Calculated properties

1. TaNb2S6 in C2/m: r²SCAN+rVV10 bulk modulus B 46 GPa
2. intermetallic Hf4InAl in #12: r2SCAN reflectance trough wavelength 450 nm, reflectivity at the dip wavelength 48 %